Compound, Symmetry, System, Functional, Remark, Result, experiment
UO2F2, "R-3m, No. 166", "freestanding sheet, number of layers: 1", rVV10, -, ionization potential 9.09 eV, -
β-Ga2Se3, "Cc, No. 9", "Cl incorporated on the Se sublattice (site 2 of 3), 1/30 substitution", r2SCAN, doubtful, substitution energy 1.08 eV, -
Y5SbBi4, "I4/m, No. 87", "(110) slab, 13.9 Å thick film", r2SCAN, -, work function 4.01 eV, -
Ag2ZnF5, "Cmcm, No. 63", "(001) slab, 10.6 Å thick film", LDA, -, density of states within about 0.2 eV of the Fermi level 0.707 states/eV per atom, -
AgCuSn, "F-43m, No. 216", "(110) slab, 10.7 Å thick film", HSE06, -, computed band gap 0.00 eV, -
CuGaSnSe4, "I-4, No. 82", -, r2SCAN, -, lattice constant a 5.609 Å; lattice constant c 11.19 Å, -
Ag3AsS4, "I-42m, No. 121", "Se incorporated on the S sublattice, 1/32 substitution", HSE06, -, lattice constant a 5.770 Å; lattice constant c 11.15 Å; mean distance from the doped site to its 4 nearest neighbours 2.585 Å; change in volume per atom 0.322 %, -
GeO2, I4/m, "V substituting for Ge, 12.5% V", r2SCAN, -, net spin moment of the cell 1 μB; largest spin moment on one atom 0.841 μB, -
Au4Ag5In, C2/m, "(100) surface, 7.2 Å film", HSE12, -, work function 4.23 eV, -
Nb2W2S7Se, "P1, No. 1", "neutral antisite Se on the S sublattice (site 5 of 7), 24 atoms/cell", mBEEF, -, density of states within about 0.4 eV of the Fermi level 0.453 states/eV per atom, -
CaIrO3-type NaNiF3, -, -, OFR2, not the ground state, largest spin moment on one atom 1.699 μB, "NaNiF3 (perovskite, Pnma): ordered moment 2.2 μB (for Ni, neutron diffraction)"
TaWS2Se2, "Cm, No. 8", -, rVV10, without LO-TO splitting, highest zone-center phonon 354 cm-1, -
Hf6O, R-3, "Zr substituting for Hf, 1 in 24", BLYP, -, density of states within about 0.4 eV of the Fermi level 0.620 states/eV per atom, -
HfVS2Se2, "Cm, No. 8", "freestanding sheet, number of layers: 1", PET-OMat-S (machine-learned potential), doubtful: it includes the strain energy of another functional's geometry, formation energy -1.06 eV/atom, -
Y2PtSi3, "P6/mmm, No. 191", "Co incorporated on the Pt sublattice, 1/4 substitution", HSEsol, -, density of states within about 0.4 eV of the Fermi level 0.284 states/eV per atom, -
La2NiCuGe2, "P-6m2, No. 187", "(11-20) slab, 4.2 Å thick film", PBEsol, -, work function 3.84 eV, -
CsRbI2Cl12, "R-3m, No. 166", -, AM05, doubtful, electron effective mass 0.61 m_e, -
Nb5W2, "I4/mmm, No. 139", -, HISS, -, density of states within about 0.2 eV of the Fermi level 0.801 states/eV per atom, -
Ag4TeS5, I4/m, -, PET-OMat-S (machine-learned potential), -, bulk modulus 58 GPa, -
MgI2, "P3m1, No. 156", "freestanding sheet, number of layers: 1", evGW0@r2SCAN, -, computed smallest direct gap 7.092 eV, -
FeZrF6, "Fm-3m, No. 225", "neutral Zr vacancy, 32 atoms/cell", HSE12s, -, net spin moment of the cell 20 μB; largest spin moment on one atom 4.438 μB, -
Ga4SiGeTe2, "I-4, No. 82", -, r2SCAN, -, electron effective mass 0.15 m_e, -
Ca2Ag3In2, "C2/m, No. 12", "(100) slab, 5.1 Å thick film", r2SCAN, -, surface energy 0.70 J/m2, -
Cu3V2O8, "P21/c, No. 14", "Ag incorporated on the Cu sublattice (site 2 of 2), 1/6 substitution", HSE06, not the ground state; doubtful, computed widest gap near the Fermi level 2.000 eV, undoped Cu3V2O8 (phase not stated): band gap 2.0 eV (indirect)
Ba2Sr8Mg, C2/m, "(001) surface, 8.7 Å film", HSE06, -, computed band gap 0.00 eV, -
ordered CdS0.6Se0.4, "Immm, No. 71", -, PET-MAD-S 1.6 (machine-learned potential), -, formation energy -0.71 eV/atom, -
Mg2Hg2ZnCd3S8, Pm, -, MACE-MPA-0 (machine-learned potential), -, transverse speed of sound in a polycrystal 1.870 km/s; elastic Debye temperature 214.7 K, -
SrYAgSTe2, "Cmcm, No. 63", "(010) slab, 14.3 Å thick film", HISS, -, computed smallest direct gap 1.935 eV, -
YPt3P, "I4mm, No. 107", "neutral Pt vacancy (12-fold site), 25 atoms/cell", r2SCAN, -, density of states within about 0.4 eV of the Fermi level 0.451 states/eV per atom, -
BaMg2AgZn, "I4mm, No. 107", -, r2SCAN+SOC, -, density of states within about 0.4 eV of the Fermi level 0.630 states/eV per atom, -
NaCa3RuO6, R-3c, -, HSE06, not the ground state, computed widest gap near the Fermi level 2.448 eV; computed gap between filled and empty levels 2.448 eV; largest spin moment on one atom 1.835 μB, -
Sr2Pt2Sn, "P-1, No. 2", "Zr incorporated on the Sr sublattice, 1/12 substitution", PBEsol, -, density of states within about 0.4 eV of the Fermi level 0.528 states/eV per atom, -